With DFT-PBEsol, we obtain for CrNi2S4 in P-1 (on the lattice of CrV2S4) a mean distance to the nearest neighbour of 2.273 Å and a mean distance from the Ni site to its 9 nearest neighbours of 2.534 Å.
With DFT-r2SCAN, we obtain for Sc2TeS in R3m (+1% biaxial strain in the (10-10) plane) a lattice constant a of 3.805 Å, a lattice constant c of 20.40 Å, a density of 4.821 g/cm³, a mean distance to the nearest neighbour of 2.683 Å, a shortest distance from Te to its first shell of neighbours of 2.956 Å and a longest distance from Te to its first shell of neighbours of 3.003 Å.
Calculations on Mg4HgTe5 in R-3m (at 4 GPa) with DFT-HSE06 yield a computed band gap of 0.0 eV.
Calculations on C2H4N2Se2 in #14 with HSE06+D3 yield a computed band gap of 2.6 eV.
Calculations on Sc2InSbO6 in #146 with DFT-r2SCAN yield a hole mass (harmonic mean over directions) of 2.621 m_e, a shear modulus (Hill average) of 60.17 GPa, a Young's modulus (Hill average) of 157.7 GPa, an elastic constant C11 of 253.9 GPa and an elastic constant C12 of 138.2 GPa.
With PET-OMat-S (machine-learned potential), we obtain for Al3RhCo4Ir4 in #10 a volume of 13 Å³ per atom.
With optB88-vdW, we obtain for SnC in #186 (+1.6% uniaxial strain parallel to [11-20]) a volume of 17 Å³ per atom.
Calculations on Sn3ZnO4 in #38 with r2SCAN+rVV10 yield a mean electron effective mass of 0.34 electron masses.